First-principles data

olivine-type Mn₂SiS₄ was studied in Boltzmann equation in r²SCAN, where its share of the lattice thermal conductivity that is tunnelling between modes at 300 K by the Boltzmann equation in r2SCAN equals 11.75 % and its mean width of the phonons, as a share of their frequency, at 300 K by the Boltzmann equation in r2SCAN equals 2.82 %.

Within Boltzmann equation in r²SCAN, ZnMgO₂ (P3m1) is found to have a share of the lattice thermal conductivity that is tunnelling between modes at 300 K by the Boltzmann equation in r2SCAN of 0.24 %, a ratio of the best direction's lattice thermal conductivity to the worst's at 300 K by the Boltzmann equation in r2SCAN of 1.42, a lattice thermal conductivity in its worst direction at 300 K by the Boltzmann equation in r2SCAN of 36.09 W/(m K), a mean width of the phonons, as a share of their frequency, at 300 K by the Boltzmann equation in r2SCAN of 0.86 %, a mean lattice thermal conductivity at 300 K by the Boltzmann equation in r2SCAN of 46.25 W/(m K) and a mean lattice thermal conductivity in r2SCAN at 300 K in grains of 20 nm of 12.34 W/(m K).